DFT results

Compound  Space group  System  Method  Result
Ba2Al  #12  (010) face, 9.1-Å-thick slab  MS-B86bl  density of states within about 0.2 eV of the Fermi level 1.179 states/eV per atom
Mg3Ag4Al  #166  point defect Cd_Al, sublattice concentration 1/4  r²SCAN  lattice constant a 4.630 Å; lattice constant c 22.75 Å; mean distance from the doped site to its 8 nearest neighbours 2.891 Å; change in volume per atom 1.145 %
MoAl5  #182  -  r²SCAN  density of states within about 0.4 eV of the Fermi level 0.183 states/eV per atom
yttrium fluoride (YF3)  #165  point defect Ca_Y, sublattice concentration 1/6  r²SCAN  net spin moment of the cell 1 μB; largest spin moment on one atom 0.101 μB